Computed values

With TASK on r²SCAN geometries, we obtain for α-phase Ga2O3 (space group R-3c) with 2.08% of the O atoms replaced by Cl (1.3×10²¹ cm⁻³) (periodic dopants in the neutral charge state, lattice vectors of the r2SCAN-relaxed undoped host, spin-orbit effects omitted) (remark: the same calculation in HSE06 missed its lab check) an optical effective mass (undoped host with as many electrons in rigid bands) of 0.447 m_e and a unscreened plasma energy (undoped host with as many electrons in rigid bands) of 2.00 eV.
With HSE06-D3(BJ)//r²SCAN+rVV10, we obtain for the reaction In-O-H* + SiCl4 → In-O-SiCl3* + HCl (next cycle's ligand exchange; following O-H* + InMe3 → O-InMe2* + CH4 and then O-InMe2* + H2O → O-InMe(OH)* + CH4 and then O-InMe(OH)* + H2O → O-In(OH)2* + CH4; the grafted In is bonded to one O and one OH of the surface) on α-cristobalite SiO2(101) with 4.9 single silanols per nm² (1.63 nm² cell) (remark: other bonds change too; the starting surface has a lower form) a calculated gap of the thin slab with its surface states (after the step, with any gaseous product gone) of 6.32 eV, a highest occupied level of the slab (after the step, with any gaseous product gone, relative to vacuum) of -8.82 eV and a lowest unoccupied level of the slab (after the step, with any gaseous product gone, relative to vacuum) of -2.50 eV.
Calculations on gaseous CFCl2Br (name: bromodichlorofluoromethane) with binary-encounter-Bethe (BEB) theory on G0W0 levels//ωB97X-D3(BJ) (remark: not checked against measurements) yield a total electron-impact ionization cross section at 100 eV of 12.7 Å², a total electron-impact ionization cross section at 200 eV of 10.1 Å², a total electron-impact ionization cross section at 500 eV of 5.97 Å² and a total electron-impact ionization cross section at 1000 eV of 3.62 Å².
With hybrid DFT (HSE06), we obtain for an O vacancy with added N near the interface of amorphous SiO2 on amorphous InGaZnO4 (3.3 Å into the amorphous InGaZnO4 from interface 1) (remark: one site in one model; includes a wider rearrangement of the stack; a lower structure may be missing; the passivant doesn't stay bonded at the defect; an unsure charge correction; not checked against measurements) a binding energy (positive if bound) relative to a free N atom (Fermi level at the VBM of amorphous InGaZnO4) of 9.93 eV and a binding energy (positive if bound) relative to a free N atom (Fermi level at mid-gap of amorphous InGaZnO4) of 5.99 eV.
Calculations on an In atom (with a share of the trapped electrons; neighbours O at 2.13, 2.14, 2.19 and 2.33 Å; nearest metal In at 2.92 Å; 2.01 Å from the defect) at an O vacancy (charge 0; the missing O was bonded to 4 In; nearest metals In at 1.4 Å, In at 2.0 Å, In at 2.4 Å, In at 2.5 Å and Zn at 3.3 Å) in amorphous InZnO_x (In/Zn = 1/1) with DFT (r2SCAN) (remark: a learned potential made the glass) yield a gain of s electrons in the atom's sphere (relative to the same atom without the defect) of 0.07.
With optB88-vdW//rev-vdW-DF2, we obtain for CH2CH2OH adsorbed on Mo(110) precovered with 1.1 PhMe per nm² (1.75 nm² cell) (remark: the same calculation in rev-vdW-DF2 missed its lab check on clean surfaces) a formation energy (against CH4(g), H2O(g) and H2(g)) of 0.98 eV.
Calculations on vanadium in place of an zirconium atom in amorphous Ni50Zr50 (mean value over the sites sampled) with PBEsol on r²SCAN geometries (remark: not checked against measurements; a learned potential made the glass; only 2 sites gave a value) yield a substitution energy (against bulk V and bulk Zr) of 0.76 eV.
With hybrid DFT (HSE06), we obtain for the Nb-Mg pair (Nb_Hf–Mg_Hf) in m-hafnium oxide (charge 0, spin 1/2, about C1 symmetry, nucleus: O with 2 Hf at 2.00 to 2.01 Å and 1 Mg at 2.11 Å, 2.72 Å from the atom with the most spin) (remark: this charge is never the stable one) an isotropic ¹⁷O hyperfine coupling a of -6.65 MHz, an axial ¹⁷O hyperfine coupling b (A∥ = a + 2b) of -6.69 MHz, a quadrupole coupling eQVzz/h of ¹⁷O of 1.18 MHz, a field-gradient asymmetry η of 0.26, a net spin on the atom (in its Voronoi cell) of 0.037 electrons and a net s spin on the atom (in its PAW sphere) of 0.001 electrons.
With HSE06 on r²SCAN geometries, we obtain for an O atom (bonded to 1 In and 3 Ga; 3.80 Å from the defect) at an O vacancy holding two H (charge 0; as two H on metals; the missing O was bonded to 2 Ga; nearest metals Ga at 1.7 Å, Ga at 1.9 Å, Ga at 2.6 Å, In at 3.4 Å and In at 3.5 Å) in amorphous InGaO_x (In/Ga = 1/2) (remark: such values missed their lab check; a learned potential made the glass; includes a lasting rearrangement of the glass) a quadrupole coupling C_Q of ¹⁷O of -1.90 MHz.
With DFT (r2SCAN), we obtain for an added hydrogen atom in amorphous Cu60Zr40 (single cell, lowest-energy site, Zr neighbors at 2.05, 2.06, 2.13 and 2.15 Å) (remark: a learned potential made the glass) a Bader charge of H of -0.76 e, a rough partial volume of H of 1.7 Å³ and a largest displacement of a host atom (one of Zr) of 0.05 Å.
Calculations on Mo-O bond breaking by HF2⁻(aq) in MoO3 modeled as a MoO2(OH)-OMoO2OH cluster (microsolvated with 1 extra explicit H₂O, c(etchant) = 1 mol L⁻¹, new group adds to the metal first) with r²SCAN-D4/SMD//B3LYP-D4 (remark: this method missed its lab check; the change with temperature is unreliable; the metal has fewer neighbors than in many solids, so may react far more easily than its film; the metal may hold too few waters; with so few waters the barrier may be far off; ωB97M-V's barriers on metals are below measured ones; forms with a further bridge, which can be much lower, were left out) yield a log10 of the Eyring rate per bond in s⁻¹ (80 °C, 1 mol/L of etchant) of 9.3.
With PBE0-D3(BJ)//ωB97X-D3(BJ), we obtain for the Al(C2H5)3···NH2 pre-reaction complex for gas-phase abstraction leading to Al(CH3CH)(C2H5)2 + NH3 (total electron spin 1/2) (remark: not checked against measurements) an enthalpy at 298 K relative to the separated reactants of -167.2 kJ/mol.
With DFT (r2SCAN), we obtain for ZnO (P63mc) with Bi on 1.39% of the Zn sites (5.9×10²⁰ cm⁻³) (periodic array of neutral dopants, at the undoped r2SCAN lattice, no spin-orbit coupling) (remark: the same calculation in HSE06 missed its lab check) an optical effective mass along c (undoped host with as many electrons in rigid bands) of 0.385 m_e and an optical effective mass perpendicular to c (undoped host with as many electrons in rigid bands) of 0.401 m_e.
Calculations on iridium interstitial in amorphous Zn2SiO4 (EF = (E_VBM + E_CBM)/2) with PBEsol on r²SCAN geometries (remark: not checked against measurements; a learned potential made the glass) yield a most stable charge state of 1 e.
Calculations on an ordered monolayer of the thiol C11H24S (R-SH → RS* + ½ H2, R = undecyl) on bare NiAl(110) (3.46 molecules per nm², 2 per cell) with rev-vdW-DF2 (remark: this kind of calculation missed its lab check; such changes were mostly too negative) yield a change in work function on coating of -1.06 eV.
With DFT (r2SCAN), we obtain for an O atom (bonded to 3 In and 1 Zn at 1.96 to 2.18 Å) in amorphous mixed oxide of indium, gallium and zinc in the atomic proportions 10:1:1 (defect-free, melt-quenched sample 6) (remark: such values missed their lab check; a learned potential made the glass) a quadrupole coupling C_Q of ¹⁷O of -2.74 MHz and a field-gradient asymmetry η of 0.52.
Calculations on Mn at the coincidence interface of Cu(111) with Ta-terminated rock-salt TaN(111) (one solute atom per 0.72 nm², matched at 13:9 surface cells, rotated by 13.9°, TaN strained by -2.3% and -2.3%) with DFT (r2SCAN) (remark: this method missed its lab check; an idealized interface, with no sites tried inside the TaN; the partner has distorted; the conductor would break within itself first) yield a Rice-Wang change in the work of separation per solute atom (negative if embrittling) (solute on the TaN fracture surface) of 0.00 eV and a change in the work of separation per area (solute on the TaN fracture surface) of 0.00 J/m².
With DFT (r2SCAN), we obtain for B on Ga's site next to Fe on Ga's site in wurtzite GaN (space group P63mc) (in its lowest form at each charge) (remark: not checked against measurements) a transition level above valence band (0/-1) of 2.30 eV, a pressure coefficient of the transition level's height above the valence band (0/-1) of 14 meV/GPa and a pressure coefficient of the transition level's depth below the conduction band (0/-1) of 22 meV/GPa.
With DFT (r2SCAN), we obtain for an In atom (bonded to 6 O; 3.21 Å from the defect) at interstitial H (charge +1; as a hydroxyl; nearest metals Ga at 2.4 Å, Zn at 2.7 Å, In at 2.7 Å, Ga at 2.8 Å and In at 3.2 Å) in amorphous mixed oxide of indium, gallium and zinc in the atomic proportions 3:2:1 (remark: not checked against measurements; a learned potential made the glass; without the cell's charged background, about 0.2 eV higher per unit of positive charge; with the core hole its sign may differ) an initial-state In 1s binding-energy shift (relative to its element's mean in the defect-free film) of 0.39 eV and an initial-state In 1s binding-energy shift (relative to the same atom without the defect) of 0.30 eV.
Calculations on the C-Mg pair (C_i–Mg_Si) in 4H-silicon carbide (4H polytype, charge +1, Cs symmetry, local vibrational mode: the 7th highest of 8, mostly of atoms other than the defect's C and Mg, in a phonon gap) with DFT (r2SCAN) yield a share of the mode's kinetic energy (on a C 2.11 Å from the defect's Mg) of 0.26, a share of the mode's kinetic energy (on a C 1.68 Å from the defect's C, the higher in share of 2 such) of 0.08, a share of the mode's kinetic energy (on a C 1.68 Å from the defect's C, the lower in share of 2 such) of 0.07, a share of the mode's kinetic energy (on a Si 2.54 Å from the defect's Mg, the higher in share of 2 such) of 0.06, a share of the mode's kinetic energy (on a Si 2.54 Å from the defect's Mg, the lower in share of 2 such) of 0.06 and a share of the mode's kinetic energy (on the defect's C) of 0.05.
With LC-ωPBE-D3(BJ)/SMD//B3LYP-D4 with no outer waters, we obtain for the aqueous conversion of [Sn(C2H9N2)(OH)(H2O)3]²⁺ (roughly square pyramidal, singlet, ligand bound by 1 amine N, protonated at amine N) to [Sn(C2H8N2)(H2O)2]²⁺ (seesaw, singlet, ligand bound by 2 amine N) (balanced by liquid water; ligand, in any protonation state: ethylenediamine) (remark: not checked against measurements) a standard Gibbs energy change at 25 °C of -26.1 kJ/mol.
Calculations on a recoil event initiated on the fluorine sublattice of aluminum fluoride (α-AlF3, 2-fold coordinated by Al, 176-atom supercell at 0 K, recoil along [-0.81 -0.19 1 0.1], 79° from the nearest bond direction, impact parameter 0.8 Å to the F atom 3.3 Å ahead, single trajectory at 35.7 eV recoil energy) with DFT (r2SCAN) (remark: not checked against measurements) yield a potential energy over the perfect crystal's (at the trajectory's highest frame) of 24.60 eV.
With r²SCAN+rVV10, we obtain for the reaction CaH* + F* → Ca vacancy + CaHF(g) at a top Ca atom (originally bonded to 7 F) on (111)-oriented CaF2 surface (lateral cell area of 1.52 nm²) (remark: not checked against measurements) a desorption energy of the etch product of 6.30 eV.
Calculations on Si substituting for Mo at the coincidence interface of tetragonal MoSi2(110) with Si-terminated 3C-SiC(111) (antisite substitution for Mo at a distance of 1.4 Å from the interface plane, one antisite per 0.71 nm², 4:9 surface-cell coincidence, 0.1° rotation, strain on SiC -2% and -2.3%) with DFT (r2SCAN) (remark: not checked against measurements; an idealized interface, with no sites tried inside the SiC) yield a segregation energy from a substitutional site in bulk MoSi2 (negative if bound) of -2.14 eV.